- bixbyite In₂O₃, Ir substitutional on In (IrIn), charge +1, spin 1/2, on the In site with 6 O at a mean 2.18 Å, about Ci symmetry: HSE06 total spin-up minus spin-down population of the In atoms 0.02 electrons, total spin-up minus spin-down population of the Ir atoms 0.74 electrons, total spin-up minus spin-down population of the O atoms 0.24 electrons